We ran HSE on PtCu3 (space group Pm-3m) ([110] axis strained by +3%, remaining dimensions unchanged) and found that its near-Fermi-level density of states (DOS, window half-width ≈ 0.2 eV) is 0.248 states/eV per atom, its energy relative to the unstrained structure is 8.560 meV/atom and its uniaxial stress σ (positive in tension) is 6.780 GPa.
When ordered CsCaP0.5As0.5 (space group P4mm) is calculated with HSE (remark: doubtful: it includes the strain energy of another functional's geometry), the ΔH_f is -0.91 eV atom⁻¹.
We ran PBEsol+DMFT on ordered Fe5Sn0.5Ge0.5 (space group C2/m) and found that its highest long-lived on-site d-electron moment in the paramagnetic (PM) phase is 2.323 μB and its largest instantaneous d-shell magnetic moment is 2.604 μB.
When AgS2TaO7 (space group Cmcm) (+1.6% biaxial strain in the (100) plane) is calculated with r²SCAN+D3(BJ), the d_max from O to its first coordination shell is 1.946 Å.
We ran mBEEF on ordered RbTa0.5Nb0.5O3 (space group Imm2) (lattice fixed to that of K2TaNbO6) (remark: doubtful) and found that its direction-averaged hole mass m_h (harmonic mean) is 1.508 mₑ.
We ran LDA (VWN) on La2Zn17 (space group R-3m) and found that its near-Fermi-level density of states (DOS, window half-width ≈ 0.4 eV) is 0.274 states/eV per atom.
We ran HSE on RhAg3Cu4 (space group P2/m) ((001)-plane biaxial strain: +2.4%, cell clamped out of plane) and found that its near-Fermi-level density of states (DOS, window half-width ≈ 0.2 eV) is 0.370 states/eV per atom.
When BaSrCaRuO6 (space group F-43m) is calculated with OFR2 (remark: not the ground state), the near-Fermi-level density of states (DOS, window half-width ≈ 0.2 eV) is 0.441 states/eV per atom, the spin polarization near the Fermi level is 94.27 % and the maximum local spin moment is 1.273 μB.
We ran GGA-PBEsol on Sc3RhPd2Ga3 (space group P-62m) and found that its ΔH_f is -0.88 eV atom⁻¹.
We ran SevenNet-0 (machine-learned potential) on ordered Mg0.25Cd0.75S0.875Se0.125 (space group P3m1) and found that its Voigt–Reuss–Hill shear modulus is 14.46 GPa, its isotropic Young's modulus in the Voigt–Reuss–Hill (VRH) scheme is 39.60 GPa, its c11 is 69.68 GPa, its c12 is 42.97 GPa, its c13 is 36.74 GPa and its c33 is 81.57 GPa.
We ran GGA-PBEsol on Cd3Al2P4 (space group C2/c) and found that its ΔH_f is -0.18 eV atom⁻¹.
We ran GGA-PBEsol on IrTi4Al5 (space group P4/mmm) and found that its bulk modulus is 134 GPa.
We ran GGA-PBEsol on ordered CaMg0.5Hg0.5P2 (space group I-4m2) and found that its average volume per atom is 20.0 Å³ per atom.
We ran N12-SX on ordered Mg0.5Hg0.5SiAs2 (space group Aem2) (remark: doubtful: it includes the strain energy of another functional's geometry) and found that its E − E(I-4 ordering) is 45.10 meV/atom.
When RuCoNiSi6 (space group Imm2) is calculated with MACE-MPA-0 (machine-learned potential), the minimum optical phonon frequency ω_min at the Γ point (imaginary modes negative) is 94.81 cm-1.
We ran r²SCAN on MgPt5Pd2 (space group I4/mmm) and found that its a-axis lattice constant is 3.910 Å, its lattice parameter c is 15.81 Å, its mass per unit volume is 16.66 g/cm^3 and its mean nearest-neighbor separation is 2.758 Å.